{"formula": "surface-bound Al(CH3CH(CH2)CH3)2Cl on Ni2Al3(10-11) with aluminum termination", "xc": "detailed balance with unit sticking on rev-vdW-DF2", "remark": "this method missed its lab check on binding energies", "log10 of the rate constant for desorption in s⁻¹ at 200 °C": -2.5, "log10 of the rate constant for desorption in s⁻¹ at 300 °C": 1.1, "log10 of the rate constant for desorption in s⁻¹ at 400 °C": 3.6}
{"formula": "AlCpCl2 adsorbed on Al-terminated D023-ZrAl3(110)", "xc": "detailed balance with unit sticking on optB88-vdW//rev-vdW-DF2", "remark": "the same calculation in rev-vdW-DF2 missed its lab check on binding energies", "log10 of the rate constant for desorption in s⁻¹ at 200 °C": -6.7, "log10 of the rate constant for desorption in s⁻¹ at 300 °C": -2.5, "log10 of the rate constant for desorption in s⁻¹ at 400 °C": 0.4}
{"formula": "Al(CH3CH(CH2)CH3)2(acac) adsorbed on Al/Cu-terminated η2-CuAl(001) (axes b < c < a)", "case": "acac: acetylacetonate", "xc": "detailed balance with unit sticking on rev-vdW-DF2", "remark": "this method missed its lab check on binding energies", "log10 of the rate constant for desorption in s⁻¹ at 200 °C": -4.9, "log10 of the rate constant for desorption in s⁻¹ at 300 °C": -0.4, "log10 of the rate constant for desorption in s⁻¹ at 400 °C": 2.7}
{"formula": "BHF2 on the (111) surface of platinum", "xc": "detailed balance with unit sticking on r2SCAN+rVV10//rev-vdW-DF2", "remark": "the same calculation in rev-vdW-DF2 missed its lab check on binding energies; some starts fell apart, so it may be short-lived", "log10 of the rate constant for desorption in s⁻¹ at 200 °C": 13.2, "log10 of the rate constant for desorption in s⁻¹ at 300 °C": 13.3, "log10 of the rate constant for desorption in s⁻¹ at 400 °C": 13.3}
{"formula": "SiFI3 adsorbed on Co/Si-terminated CoSi2(110)", "xc": "detailed balance with unit sticking on r2SCAN+rVV10//rev-vdW-DF2", "remark": "the same calculation in rev-vdW-DF2 missed its lab check on binding energies", "log10 of the rate constant for desorption in s⁻¹ at 200 °C": 5.7, "log10 of the rate constant for desorption in s⁻¹ at 300 °C": 7.7, "log10 of the rate constant for desorption in s⁻¹ at 400 °C": 9.0}
{"formula": "Mo(N(CH3)2)4 adsorbed on Si-terminated tetragonal MoSi2(112)", "xc": "detailed balance with unit sticking on rev-vdW-DF2", "remark": "this method missed its lab check on binding energies; some starts fell apart, so it may be short-lived", "log10 of the rate constant for desorption in s⁻¹ at 200 °C": -8.6, "log10 of the rate constant for desorption in s⁻¹ at 300 °C": -3.1, "log10 of the rate constant for desorption in s⁻¹ at 400 °C": 0.7}
{"formula": "CH3F on the Al/Cu-terminated (101) facet of the θ phase of CuAl2", "xc": "detailed balance with unit sticking on rev-vdW-DF2", "remark": "this method missed its lab check on binding energies", "log10 of the rate constant for desorption in s⁻¹ at 200 °C": 12.2, "log10 of the rate constant for desorption in s⁻¹ at 300 °C": 12.4, "log10 of the rate constant for desorption in s⁻¹ at 400 °C": 12.5}
{"formula": "Mo(N(CH3)2)4 on the Si termination of Mo5Si3(110)", "xc": "detailed balance with unit sticking on optB88-vdW//rev-vdW-DF2", "remark": "the same calculation in rev-vdW-DF2 missed its lab check on binding energies; some starts fell apart, so it may be short-lived", "log10 of the rate constant for desorption in s⁻¹ at 200 °C": -4.6, "log10 of the rate constant for desorption in s⁻¹ at 300 °C": -0.1, "log10 of the rate constant for desorption in s⁻¹ at 400 °C": 3.1}
{"formula": "CH3Cl on the (100) surface of rhodium", "xc": "detailed balance with unit sticking on r2SCAN+rVV10//rev-vdW-DF2", "remark": "the same calculation in rev-vdW-DF2 missed its lab check on binding energies", "log10 of the rate constant for desorption in s⁻¹ at 200 °C": 7.0, "log10 of the rate constant for desorption in s⁻¹ at 300 °C": 8.3, "log10 of the rate constant for desorption in s⁻¹ at 400 °C": 9.2}